DFT results

## tetragonal Ti4CrCu3 (space group P4/mmm)
PET-OMat-S (machine-learned potential) results
formation energy: -0.06 eV per atom

## FeRh4AuGa2 (space group P4/mmm)
DFT-r2SCAN results
formation energy: -0.39 eV per atom